First-principles data

GeHTe [P-1] was studied in r2SCAN+rVV10 shifted to the HSE06 gap, where its refractive index along the a axis at 589 nm equals 2.64, its refractive index at 27° from [001] at a wavelength of 589 nm equals 3.19 and its principal refractive index at 589 nm (22° from b) equals 4.66.
Within r2SCAN+rVV10 shifted to the HSE06 gap, Ag₄SCl₂ [P2₁/m] is found to have a refractive index n for 589 nm light polarised almost normal to the a–b plane of 2.54, a refractive index at 589 nm for light polarized along b of 2.58 and a RI at 589 nm (vibration direction 9° from a) of 2.93.
CuP2Se [Pbca] was studied in r2SCAN+rVV10 shifted to the HSE06 gap, where its refractive index along the a axis at 589 nm equals 4.84, its refractive index at 589 nm for light polarized along b equals 3.82 and its index of refraction for c-polarized light (589 nm) equals 4.12.
Within r2SCAN+rVV10 shifted to the HSE06 gap, Rb₂AuSbS₄ [Pbcm] is found to have a refractive index along the a axis at 589 nm of 2.14, a refractive index at 589 nm for light polarized along b of 2.34 and an index of refraction for c-polarized light (589 nm) of 2.37.